Within DFT-PBEsol, the band of the Mo-Cl stretch of Cl bonded to Mo (one mode per cell) at the reacting site before the step O-H* + (O)2MoCl3* → (O)3MoCl2* + HCl (earlier: MoCl5 binds at O-H and loses Cl as HCl, then the grafted group loses Cl as HCl to another O-H) on a-SiO2 terminated by OH at an areal density of 4.1 nm⁻² (lateral cell size 1.5 nm²) (remark: such values missed their lab check in r2SCAN+rVV10; one small patch, and a learned potential made the glass; less sure, as it couples to atoms that were held) is found to have a harm. freq. of 423 cm^-1.